compound; system; method; remark; result
anatase cell of 8 TiO₂ units in which zinc replaces 2 of the titanium atoms and 2 oxygen atoms are missing; most favorable arrangement found, P21 symmetry, no external stress, a ≤ b in the ideal anatase frame; r2SCAN+rVV10; "not checked against measurements; the anatase cell is probably only metastable; the anatase cell is partly reconstructed"; "lattice constant a 3.384 Å; lattice constant b 3.845 Å; lattice constant c 10.242 Å; volume per formula unit 33.31 Å³; largest deviation of a cell angle from 90° 1.5 degrees"
InGaZnO₄ (amorphous, quench rate = 3 K/ps); "O atom (bonded to 1 Ga and 2 Zn; to 1 In, 1 Ga and 2 Zn without the defect; 3.30 Å from the defect) at an O vacancy (charge +2; the missing O was bonded to 2 In, 1 Ga and 1 Zn; nearest metals In at 2.3 Å, Zn at 2.4 Å, In at 2.4 Å, Ga at 2.7 Å and Zn at 3.2 Å)"; LAK on r2SCAN geometries; "such values missed their lab check; a learned potential made the glass"; quadrupole coupling C_Q of ¹⁷O -4.88 MHz